Ru4Nb2TaTi (Amm2, #38) | DFT-PBEsol | DOS within ~0.2 eV of E_F 0.933 states/eV per atom
θ-TaN (P-6m2) | DFT-PBEsol | DOS within ~0.2 eV of E_F 0.033 states/eV per atom
layered perovskite RuSr2O4 (I4/mmm, #139), +1.5% shear strain between [100] and [001] | DFT-PBE | DOS within ~0.2 eV of E_F 0.508 states/eV per atom | spin polarization P close to the Fermi level 9.52 % | largest atomic spin magnetic moment 0.192 μB | E(ε) − E(0) 0.606 meV atom⁻¹ | τ 0.926 GPa
ZrNi (Pm-3m, #221) | DFT-PBE | DOS within ~0.2 eV of E_F 1.162 states/eV per atom | Fermi-surface average of v_F 4.301 10⁵ m/s
Co6MoTa (P4/mmm, #123) | RPBE | DOS within ~0.2 eV of E_F 0.848 states/eV per atom | spin polarization P close to the Fermi level 2.77 % | largest atomic spin magnetic moment 0.373 μB
PtHfSi2 (Pmn21, #31) | r2SCAN+rVV10 | DOS within ~0.2 eV of E_F 0.274 states/eV per atom
ordered Hf0.5Ti0.5SSe, atomically thin sheet, +2% biaxial strain in its plane | DFT-PBE (remark: doubtful) | DOS within ~0.2 eV of E_F 0.076 states/eV per atom
Ni3PtFe4 (C2/m, #12), +1% biaxial strain in the (001) plane | DFT-PBE | DOS within ~0.2 eV of E_F 0.648 states/eV per atom | spin polarization P close to the Fermi level -48.17 % | largest atomic spin magnetic moment 2.745 μB | E(ε) − E(0) 1.873 meV atom⁻¹ | mean in-plane stress σ_∥ (positive = tensile) 2.545 GPa
1T-PtTe2 | PBE+D3(BJ) | DOS within ~0.2 eV of E_F 0.417 states/eV per atom
ordered Cd0.25Hg0.75S0.75Te0.25 (Pmm2, #25) | AM05 | DOS within ~0.2 eV of E_F 0.402 states/eV per atom
PdCoSi4 (R-3m) | vdW-DF-cx | DOS within ~0.2 eV of E_F 0.177 states/eV per atom
RePtS4 (P2/m, #10), at 1 GPa | rev-vdW-DF2 | DOS within ~0.2 eV of E_F 0.544 states/eV per atom